Calculations on a Ge vacancy near the interface of SiO2 on Si0.75Ge0.25(110) strained to Si (6.8 Å into the Si0.75Ge0.25 from interface 1, at a site bonded to 1 Ge + 3 Si) with TASK (remark: one site in one model; one charge is only metastable; the defect moves or rebonds away from this site; the same calculation in HSE06 missed its lab check) yield a transition level above valence band of Si0.75Ge0.25 (-2/-3) of 1.34 eV. Calculations on B on Si's site with added H near the interface of pseudomorphic Si0.75Ge0.25 on Si(001) (7.6 Å into the Si0.75Ge0.25 from interface 1) with HISS (remark: one site in one model; one charge is only metastable; the passivant doesn't stay bonded at the defect; the same calculation in HSE06 missed its lab check) yield a transition level above valence band of Si0.75Ge0.25 (0/-1) of 2.12 eV and a transition level above valence band of Si0.75Ge0.25 (0/-2) of 1.37 eV.